bare amorphous HfO2, MoO2Cl2 adsorbed on a full inhibitor layer of aniline (bound by aniline → C6H6N* + H*; 1.7 per nm²), less one molecule per cell,, 1.19 nm² cell, gas at 10 Pa
functional: transition-state theory on optB88-vdW//r²SCAN+rVV10
remark: not checked against measurements; one patch of a glass that a learned potential made; the reference layer relaxed to a lower form; with estimated vibrations
common logarithm of the fraction of sites occupied by the intact molecule at equilibrium at 400 °C, disregarding reactions: -0.2

amorphous Ta2O5 with 4.7 OH per nm², reaction O-[C5H13O2Si]* + MoCl5 → O-MoCl4* + [C5H13O2Si]Cl at a full inhibitor layer of trimethoxy(propyl)silane (bound by Si(nPr)(OMe)3 + H* → SiC5H13O2* + CH4O; 1.6 per nm²), 1.27 nm² cell, gas at 10 Pa
functional: transition-state theory on optB88-vdW//r²SCAN+rVV10
remark: not checked against measurements; an unconfirmed saddle; one patch of a glass that a learned potential made; the slab has a lower form; with estimated vibrations
log10 of the surface reaction rate constant relative to the adsorbed state, k in s⁻¹, T = 400 °C: -0.2